Computed values

fluorine interstitial defect in a-In-Zn-O, In/Zn = 1/1, site occupied as fluoride at defect charge -1, F lying 2.12 Å from one In and 2.27 and 2.38 Å from two Zn cations, electron chemical potential at the CBM, ½F2 reference state | HSE06 hybrid DFT (remark: a learned potential made the glass; not checked against measurements; one site in one model) | formation energy (charge -1): -2.92 eV
SiH2I on Ni/Si-terminated NiSi(111) with preadsorbed Cp (1.9 nm⁻²), simulation cell of 1.54 nm² in the surface plane | RPBE//rev-vdW-DF2 (remark: the same calculation in rev-vdW-DF2 missed its lab check on clean surfaces) | formation energy (against SiH4(g), HI(g) and H2(g)): -1.15 eV
F_O in amorphous In-Ga-Zn-O (In:Ga:Zn = 5:1:3), at an O site originally bonded to In at 2.07 Å, Zn at 2.15 Å, In at 2.23 Å, In at 2.34 Å, Fermi level at the conduction band minimum, against ½F2 and ½O2 | HSE06 hybrid DFT (remark: a learned potential made the glass; not checked against measurements; one site in one model; may include the glass's own relaxation) | formation energy (charge +1): -1.78 eV
C(CCH)CHCHCHCH ring adsorbed on Al/Ir-terminated IrAl(110) | rev-vdW-DF2 (remark: this method missed its lab check) | formation energy (against CH4(g) and H2(g)): 7.72 eV
CH3CCH3 on the Si-terminated (021) facet of TiSi2 in the C49 structure (axis convention a < c < b) | rev-vdW-DF2 (remark: this method missed its lab check) | formation energy (against CH4(g) and H2(g)): 2.11 eV
SiHF2_ads on iridium (211) | r2SCAN+rVV10//rev-vdW-DF2 (remark: the same calculation in rev-vdW-DF2 missed its lab check) | formation energy (against HF(g), SiH4(g) and H2(g)): -4.25 eV
cyclo[CH2CHCHCHCH2CHCHCH] adsorbed on Al-terminated θ-CuAl2(001) | optB88-vdW//rev-vdW-DF2 (remark: the same calculation in rev-vdW-DF2 missed its lab check) | formation energy (against CH4(g) and H2(g)): 7.36 eV
interstitial O2 in a-InGaZnO with In:Ga:Zn = 2:3:1, void-adjacent site, q = 0 geometry: triplet O2, d(O–In) = 2.56 Å, no metal bond on the second O, EF = E_CBM, referenced to gas-phase O2 | HSE06 (relaxed in HSE06) (remark: a learned potential made the glass; not checked against measurements, and a related check on crystals missed; without dispersion; one site in one model) | formation energy (charge 0): 1.24 eV | formation energy (charge -1): 0.66 eV | formation energy (charge -2): -0.16 eV